First-principles data

* LuO3V perovskite(001) slab, 10.3 Å slab: rMS-RPBEl computed band gap 0.00 eV
* Al2AsSb (space group Amm2), (110) surface, 7.7 Å film: GGA-PBEsol mean distance to the nearest neighbour 2.532 Å, distance between the film's outermost nuclei 7.624 Å, shortest distance between two atoms 2.359 Å
* Ag2GaSc4Zn(11-20) slab (space group R-3m), 11.8 Å slab: HISS work function 3.86 eV
* BaPtTe (space group P6_3/mmc): MGGAC computed band gap 0.00 eV
* Cl6Cs2NaTb (space group Fm-3m), Br on the Cl site, 1 out of 18: MACE-MPA-0 (machine-learned potential) substitution energy 0.47 eV
* beta-CNb2, Sr on the Nb site, 1 out of 18: optB88-vdW density of states within about 0.4 eV of the Fermi level 0.612 states/eV per atom
* BaCoO8Se2 (space group R-3), N on the O site (4-fold site), 1 out of 24: HSE06 hybrid DFT (remark: doubtful) computed widest gap near the Fermi level 1.744 eV
* CaGe2P2 (space group R-3m), Sb on the Ge site, 1 out of 14: DFT-LDA (remark: doubtful: it includes the strain energy of another functional's geometry) substitution energy 0.89 eV
* MAX-phase GaNTi2, Pb on the Ti site, 1 out of 16: GGA-PBEsol density of states within about 0.4 eV of the Fermi level 0.445 states/eV per atom
* NY3Zn(100) slab (space group Cmcm), 7.0 Å slab: HSE06 hybrid DFT computed band gap 0.00 eV
* Sc8C3NS3 (space group R-3m), neutral C-on-S antisite, 30-atom cell: r2SCAN meta-GGA (remark: doubtful: the average over energy may be far from the value at the Fermi level itself, and can even change the other way) density of states within about 0.4 eV of the Fermi level 0.243 states/eV per atom
* Al2CoCu3Hf2 (space group P3m1), Ni on the Cu site (next to 3 Al, 3 Co, 1 Cu and 4 Hf), 1 out of 12: rev-vdW-DF2 density of states within about 0.4 eV of the Fermi level 0.535 states/eV per atom
* AgAu2RhSc4 (space group R-3m): HSE06 hybrid DFT computed band gap 0.00 eV
* MoRh2Zr3 (space group P4/mmm): GGA-PBEsol density of states within about 0.4 eV of the Fermi level 0.690 states/eV per atom
* AlO3V(010) slab (space group P2_1/m), 12.2 Å slab: GGA-PBEsol (remark: not the ground state; doubtful: the cell isn't fully relaxed) surface energy 1.27 J/m2
* CuIn4Pd5(110) slab (space group P4/mmm), 9.1 Å slab: r2SCAN meta-GGA work function 4.55 eV
* NPtRhSr2 (space group P4/mmm): PET-OMAD-S (machine-learned potential) elastic constant C44 21.71 GPa, Poisson's ratio (Hill average) 0.295
* Co6Ge2Si (space group P-62m): HSE06 hybrid DFT (remark: doubtful: the cell isn't fully relaxed) net magnetic moment 1.05 μB/atom
* Al2CoTi, film, in (11-20) orientation,, around 8 Å in thickness, indices relative to the ordered structure's axes, outermost Al exchanged for Cu: GGA-PBEsol work function 3.88 eV
* Al3Cu2Ir2Ni (space group Cmm2), neutral N at an interstitial site, 32-atom supercell, referenced to the pure elements: r2SCAN meta-GGA formation energy 1.36 eV
* L12 AuCu3, Re on the Au site, 1 out of 8: PET-OMat-S (machine-learned potential) substitution energy 2.16 eV
* Ga2Ni4SrY2(001) slab (space group C2/m), 7.8 Å slab: r2SCAN meta-GGA surface energy 1.50 J/m2
* Au8Ba3Sn3 (space group P-1): HISS density of states within about 0.4 eV of the Fermi level 0.342 states/eV per atom
* Nb4W2Mo3 (space group P-3m1): r2SCAN+SOC (remark: doubtful: it includes the strain energy of another functional's geometry) formation energy -0.09 eV/atom